| compound | symmetry | theory | result |
|---|---|---|---|
| CrRh2Ir | P4/mmm, #123 | r2SCAN | minimum Cr–Ir interatomic distance 2.68 Å; nearest-neighbour Rh–Rh distance 2.68 Å |
| Mn2NiPtN | P4/mmm, #123 | r2SCAN | modulus of the Mn atomic spin moment with SO coupling 3.22 μB |
| Cr14MoO24 | P-1, #2 | r2SCAN+U | density-of-states mass of conduction electrons 16 mₑ; effective density of states at the conduction band edge at 300 K 1.6e+21 per cm³; energy separation to the next conduction band of the same spin 0.08 eV; effective hole mass 5.9 mₑ; mh* (DOS) 4.5 mₑ; effective valence band density of states (300 K) 2.4e+20 per cm³ |
| LaMgInSe3 | Cmcm, #63 | HSE06 | theoretical VBM–CBM gap 2.20 eV |
| InSb2Se | Cm | r2SCAN+rVV10 | average QTAIM atomic volume of In 23.2 Å3; average QTAIM atomic volume of Sb 30.3 Å3; average QTAIM atomic volume of Se 30.8 Å3 |
| Cr4RuPd | F-43m, #216 | r2SCAN | nearest-neighbour Cr–Cr distance 2.32 Å; minimum Cr–Pd interatomic distance 2.76 Å; minimum Cr–Ru interatomic distance 2.76 Å |
| AuGaSe2 | I-42m | r2SCAN+rVV10 shifted to the HSE06 gap | theoretical absorption onset relative to the band gap 0.54 eV; direct absorption edge (α = 10 μm⁻¹) 3.00 eV; α at 589 nm (direct transitions only) 0.00 per μm; photovoltaic efficiency limit of a 0.5 μm film from direct optical transitions 10.4 % |
| Sr3AuSn3Bi2 | P-62m, #189 | r2SCAN+rVV10 | R(450 nm) 59 %; R(550 nm) 49 %; R(633 nm) 47 %; R(650 nm) 46 % |
| SmPtSi | I41md | r2SCAN | C11 178 GPa; C12 82.3 GPa; C13 107 GPa; C33 220 GPa; C44 40.1 GPa; C66 48.6 GPa |
| Mg8Pd2Bi | C2/m, #12 | r2SCAN | volume-normalized absorption cross section of a small nanosphere in water (400–700 nm) 17 μm²/μm³; volume-normalized absorption cross section of a small nanosphere in water (700–1350 nm) 3.9 μm²/μm³ |
| ScCo4In | P63mc, #186 | r2SCAN | formation enthalpy -0.18 eV per atom |
| AgInTiS3 | Cmcm, #63 | r2SCAN | C44 19.2 GPa; C55 30.0 GPa; C66 22.4 GPa |